polar orthorhombic (Pca21) ZrO2 with N on 3.12% of the anion sites and compensating vacancies on 1.56% of the O sites ((001) film at +2% biaxial strain, Zr32O61N2 cell, uniform polarization reversal through the tetragonal structure) was studied in PBEsol (remark: not checked against measurements; the tetragonal structure is distorted), where its energy difference between the reversed and initial states at fixed dopant positions equals 8.9 meV per formula unit and its half the switched polarization along c equals 43.0 μC/cm2. Within r2SCAN+rVV10, ZrO2 (polar orthorhombic, No. 29) doped with La on 3.12% of cation sites and Cl on 1.56% of anion sites (σ = 0, one Zr31LaO63Cl SQS supercell, coherent polarization reversal with polar/spacer layer exchange) (remark: not checked against measurements) is found to have an energy difference between the reversed and initial states at fixed dopant positions of 32.2 meV per formula unit and a half the switched polarization along c of 48.5 μC/cm2.